Simulation summary

RPBE//rev-vdW-DF2 run on surface reaction SiCl₄(a) → SiCl₃(a) + Cl(a) on the Si termination of NiSi₂(111) in the presence of 13.0 preadsorbed Si atoms per nm², supercell area of 1.15 nm² (remark: the saddle is mainly another motion than the bond's breaking) finished: energy of the activated complex relative to the reactant in the gas phase = 1.09 eV, transition-state destabilization relative to the clean surface, both energies referenced to the gas (positive = less stable) = -0.19 eV
ωB97M-V/SMD//B3LYP-D4 run on Si(CH₂SiH₃)(OH)₂-NHSiH₃ + OH⁻ + N(CH₃)₄⁺ reaction (aqueous, Si-N cleavage, SiCN cluster model), 3 additional explicit water molecules, 1 M preassociated etchant, associative pathway (remark: this method missed its lab check) finished: ΔG of the product complex vs. separated reactants (25 °C) = -36.6 kJ mol⁻¹
HSE06 hybrid DFT run on sapphire (Al₂O₃), Si_Al–Si_Al, charge +1, spin 1/2, about C1 symmetry, nucleus: O with 1 Si at 1.73 Å and 3 Al at 1.89 to 2.10 Å, 1.73 Å from the atom with the most spin (remark: this charge is never the stable one; the sign means little, as η is near 1) finished: e²qQ/h for ¹⁷O = 2.95 MHz, η_EFG = 0.96
HISS + one-dimensional multiphonon theory with HSE06 coupling run on BN (space group F-43m), vanadium (V, which isn't a vacancy) on B's site, net spin 0 μB at charge +2 and 1 μB at charge +1 (remark: depends on where the coupling is taken; such values missed their lab check badly, and real capture can be far faster) finished: σ_p(T = 300 K) for direct multiphonon capture of a hole at a defect of charge +1 = 1e-23 cm²
DD-RSH-CAM run on MgAl2O4 spinel (space group Fd-3m), Ce on Mg's site (remark: not checked against measurements) finished: ZPL position for electron capture by a center of charge +2 = 5.26 eV, lattice relaxation energy for electron capture by the +2 charge state = 1.29 eV, ⟨ħω⟩ (e⁻ capture, initial q = +2) = 98 meV, lower bound on the Huang–Rhys factor S for electron capture in charge state +2 = 13.2, classical nonradiative multiphonon (NMP) barrier for electron capture in charge state +2 = 3.05 eV, PL peak position for radiative electron capture by the +2 charge state = 3.97 eV
detailed balance with unit sticking on rev-vdW-DF2 run on CH₃CHCH₂* on Al-terminated NiAl(100) (remark: this method missed its lab check on binding energies) finished: log10(k_des/s⁻¹) at 200 °C = -0.3, log10(k_des/s⁻¹) at 300 °C = 2.8, log10(k_des/s⁻¹) at 400 °C = 4.9
HSE06-D3(BJ)//r2SCAN+rVV10 run on H/Si(110) at a coverage of one H on every top-layer Si atom, etch step (*Si)(*SiH)2SiF + F(g) → (*SiH)2SiF2 + *Si• (F• breaking the Si-Si back bond), cell area 1.25 nm² (remark: not checked against measurements) finished: relative energy of the product (separated reactants = 0) = -3.47 eV
DD-r2SCAN run on bixbyite In₂O₃ (space group Ia3̄, no. 206), N_O–Hᵢ, total magnetic moment 0 μB for q = +2 and 1 μB for q = +1, metastable configuration at q = +2 (remark: one charge is never the lowest (negative U); a lower electronic state was found; one vibration describes it poorly; such values missed their lab check) finished: Huang-Rhys parameter for charge state +2, from the relaxed geometry of charge state +1 = 35, effective mode energy in charge state +2, one-dimensional +2/+1 configuration coordinate = 59 meV, effective mode energy in charge state +1, one-dimensional +2/+1 configuration coordinate = 39 meV